Calculated properties

ThPaPt2 (P21/c) / DFT-r2SCAN / spin polarization of the current (negative for minority spin): 0.0 % / lowest plasma frequency ωp along any direction: 1.79 eV / ωp (maximum over directions): 2.96 eV / electron mean free path–resistivity product λρ_0: 19.2 10⁻¹⁶ Ω m² / ρ0λ along the optimal transport axis: 13.7 10⁻¹⁶ Ω m² / resistivity–mean free path product along the least favorable axis: 34.1 10⁻¹⁶ Ω m²
Rb2Na2ZnP2 (R-3m) / DFT-r2SCAN / D_calc: 2.56 g/cc / energy relative to competing phases: 42 meV/atom / cohesive energy: 2.16 eV atom⁻¹
ZnB2Se4 (I-4) / r²SCAN+rVV10 / calculated energy band gap: 2.66 eV
FeOsAu3Al3 intermetallic (P4mm) / DFT-r2SCAN / maximum local magnetic moment: 1.95 μ_B / μ0M: 0.00 T / modulus of the electron spin polarization P(EF): 0.0 % / energetic preference for ferromagnetism over the lowest-lying alternative ordering: -84.3 meV per magnetic atom
ZrV2O6I2 (P-3m1) / DFT-HSE06 / calculated energy band gap: 2.82 eV
SnBrCl (P3m1) / DFT-r2SCAN / total magnetic moment per atom: 0.00 μB/atom
strontium tin selenide SrSn3Se4 (R3m) / r²SCAN+rVV10 / cell volume per atom: 28.4 Å³/atom
Na3H3Se2S (P3m1) / r²SCAN+rVV10 / D_calc: 2.68 g/cc / energy relative to competing phases: 4 meV/atom / cohesive energy: 2.84 eV atom⁻¹
zinc selenate (I-4) / DFT-r2SCAN / D_calc: 3.45 g/cc / energy relative to competing phases: 27 meV/atom / cohesive energy: 3.57 eV atom⁻¹
Mg2ZnBN3 (P6_3/mmc) / r²SCAN+rVV10 / ν of the most intense IR absorption: 1802 cm-1 / integrated molar absorption coefficient of the strongest IR line: 1673 km/mol per formula unit / total IR intensity per unit volume: 62.59 km/mol per Å³ / fraction of the total IR intensity in the strongest line: 32 % / maximum phonon frequency ω_max at the Gamma point (no NAC): 1868 cm-1
KBa4Zn2Al3Bi (P-6m2) / DFT-r2SCAN / electrical resistivity at 300 K: 36.6 μΩ cm
ε-hafnium dihydride (I4/mmm) / DFT-PBEsol / 300 K nanowire resistivity for a square cross section 8 nm on a side: 32.0 μΩ cm